r²SCAN+rVV10 run on K3Y2PuSe6 [C2/m] finished: average Bader volume of K = 21.3 Å^3, average Bader volume of Y = 15.4 Å^3, average Bader volume of Pu = 21.6 Å^3, average Bader volume of Se = 38.7 Å^3
r²SCAN+rVV10 run on C2H10Ga2Ge4N2O12 [P-1] finished: average Bader volume of N = 12.1 Å^3, average Bader volume of H = 3.6 Å^3, average Bader volume of Ga = 8.7 Å^3, average Bader volume of Ge = 7.9 Å^3, average Bader volume of C = 7.9 Å^3, average Bader volume of O = 16.5 Å^3
DFT (r2SCAN) run on Ru5InSi4 [P4/mmm] finished: average Bader volume of Ru = 15.7 Å^3, average Bader volume of In = 15.6 Å^3, average Bader volume of Si = 9.5 Å^3
DFT (r2SCAN) run on Cr2Rh9Zn [P4/mmm] finished: average Bader volume of Cr = 9.5 Å^3, average Bader volume of Rh = 14.8 Å^3, average Bader volume of Zn = 10.4 Å^3